## Hf5Te4 [#87], at a temperature of 300 K
r2SCAN meta-GGA results
heat-carrier mean free path (median): 32 nm
median vg (heat carriers): 1.7 km s⁻¹
median heat-carrier lifetime: 17 ps

## AlTiTaO6 [#102]
r2SCAN meta-GGA results
calculated E_gap: 2.48 eV

## Ba2VOF6 [Cc]
r2SCAN+U and HSE06 results
remark: signs depend on the cell's orientation
piezo constant e31: 0.11 C/m2
piezo constant e32: -0.06 C/m2
piezo constant e33: 0.53 C/m2
piezo constant e35: -0.30 C/m2

## RbSbB2O6 [#9]
r2SCAN meta-GGA results
conduction-band Fröhlich electron–phonon coupling constant: 2.59
polaronic binding energy of a conduction electron: 160 meV
electron polaron effective mass: 1.0 m_e
Fröhlich polaron coupling constant for holes: 6.71
average ħω_LO: 59 meV